formula, system, theory, remark, "segregation energy at the most favourable site relative to the corresponding bulk Al3Sc site, negative if bound [eV]"
substitutional Ti on the Sc sublattice at the Σ11 (113)[1-10] symmetric tilt boundary in L12 Al3Sc, solute concentration per unit boundary area: 0.9 nm⁻², r²SCAN, not checked against measurements, -0.18